First-principles data

At the r²SCAN with semicore states level, an In atom (bonded to 6 O at 2.11 to 2.31 Å) (the higher in coupling of 2 such) in amorphous indium-zinc oxide (1:1 In:Zn) (defect-free, quenched sample 5) (remark: such values missed their lab check, which had only other elements; a learned potential made the glass) shows an indium-115 quadrupolar coupling C_Q of 207 MHz. According to r²SCAN ΔSCF on r²SCAN+rVV10 geometries, a surface N atom (bonded to 3 Ga, and to Si of the adsorbate; 0.1 Å above the adsorbate-free surface's top heavy atom) beside reacted SiH2I2 (split into H2ISi (on Ga and N) and I (on Ga)) on bare GaN(10-10) (coverage 1.01 per nm²) (remark: its lab check passed, but had no case like this; other products may be lower) has a binding energy E_b of the nitrogen 1s level with respect to the vacuum level of the surface without adsorbates (calibrated to one measured line) of 402.61 eV, a N 1s relative binding energy (substrate line set to zero) of 0.82 eV, a N 1s XPS shift due to initial-state effects, measured from the substrate's own peak of 0.58 eV and a core-hole screening contribution to the N 1s BE shift relative to the substrate signal of 0.24 eV. According to r²SCAN with half a core hole, an O atom (neighbours Ga at 1.82 Å (which has 4 O), Zn at 1.90 Å (4 O), In at 2.10 Å (6 O)) in amorphous In-Ga-Zn-O (In:Ga:Zn = 1:1:2) (defect-free, quenched sample 7, 1 eV broadening, energy scale calibrated to ZnO's measured peak) (remark: such values missed their lab check; a learned potential made the glass) has an O K-edge XANES onset energy at σ = 0.25 Mb of 532.09 eV, an O K-edge XAS centroid (528–548 eV) of 538.95 eV, an energy of the 1st of 2 peaks in the oxygen K-edge X-ray absorption spectrum of 534.4 eV and an O K-edge NEXAFS peak energy (2nd peak out of 2) of 537.5 eV. At the binary-encounter-Bethe (BEB) theory on Hartree-Fock orbitals with an ωB97M-V threshold level, gaseous GeHMe2Cl (name: chlorodimethylgermane) (remark: this method missed its lab check) shows a peak value of the total electron ionisation cross-section Q_ion of 12.5 Å². According to r²SCAN-D4//ωB97X-D3(BJ), the gas-phase protolysis Al(CH3)I2 + HI → AlI3 + CH4 (remark: the same calculation in ωB97M-V missed its lab check on activation energies) has a ΔH‡(298 K) relative to separated reactants on the singlet surface of 4.1 kJ mol⁻¹. According to r²SCAN-D4//ωB97X-D3(BJ), the product complex of the gas-phase ligand exchange WH2F4 + BH3 → WH3F3 + BH2F (singlet) (remark: not checked against measurements) has a ΔH(298 K) relative to separated reactants of -125.7 kJ mol⁻¹. According to RPBE on r²SCAN geometries, interstitial rhenium in palladium silicide (P-62m) (remark: not checked against measurements; it pushes an atom of Pd off its site) has a Re defect formation energy (reference: elemental bulk Re) of 2.26 eV. At the optB88-vdW//rev-vdW-DF2 level, Si2H6 adsorbed on a silicon-terminated Mo3Si(110) slab precovered with 14.8 fluorine atoms per nm² (1.35 nm² cell) (remark: the same calculation in rev-vdW-DF2 missed its lab check on clean surfaces; the surface itself rearranges; the layer rearranges into a lower form than its reference; it may split as it lands; an adsorbate has partly split; may include a further rebuilding of the surface; it binds differently on the clean surface) shows an adsorption energy difference from the bare surface (positive if weaker) of 1.09 eV. According to LDA, Ga2Se2Te monolayer, α-In2Se3 structure, selenium-gallium-selenium-gallium-tellurium from the bottom (the polar form is the one with its fourfold metal below, in a form that is polar, but stacked as AbBaC, on its own relaxed lattice) (remark: not checked against measurements; rough, as the gap is nearly or fully closed; the gap closes away from the polar form, so it's sensitive to the k-mesh) has a relative energy with respect to the polar structure of 18.61 meV per 5-atom cell. At the harmonic transition-state theory on RPBE//rev-vdW-DF2 level, the dissociation of adsorbed CH2C(OH)CHCO into adsorbed CH2C(O)CHCO and H on Rh(100) shows a log10 k_f(200 °C) in s⁻¹ of 9.0, a log10 k_f(300 °C) in s⁻¹ of 9.7, a log10 k_f(400 °C) in s⁻¹ of 10.2, a log10 of the reverse reaction rate per site in s⁻¹ at unit coverages and 300 °C of 5.2 and a log10 of the reactive sticking probability at 300 °C of 0.0. At the HSE06 on r²SCAN geometries level, an O atom (bonded to 2 In and 2 Ga; 3.01 Å from the defect) at interstitial H (charge -1; as a hydroxyl; nearest metals Ga at 2.4 Å, Zn at 2.4 Å, In at 2.5 Å, In at 2.8 Å and Ga at 3.3 Å) in amorphous InGaZnO4 generated with a cooling rate of 3 K/ps (remark: such values missed their lab check; a learned potential made the glass; it may ionize in a larger cell; metals trap two of the electrons, and in HSE06 such forms are almost never as stable as charge +1; includes a lasting rearrangement of the glass) shows a ¹⁷O C_Q of 2.75 MHz. According to ωB97M-V/C-PCM//B3LYP-D4, H3O⁺-mediated hydrolytic rupture of the Hf–N bond of the oxidized hafnium nitride surface model HfF3-NHHf(OH)3 in aqueous acid (3 further explicit waters, etchant at 1 mol/L, hydrolysis) (remark: this method missed its lab check; the change with temperature is unreliable; the metal has fewer neighbors than in many solids, so may react far more easily than its film; the metal may hold too few waters; ωB97M-V's barriers on metals are below measured ones; forms with a further bridge, which can be much lower, were left out) has a log10 k (Eyring, per bond, k in s⁻¹, 80 °C, 1 M etchant) of 0.5 and a log10 k (Eyring, per bond, k in s⁻¹, 160 °C, 1 M etchant) of 2.9.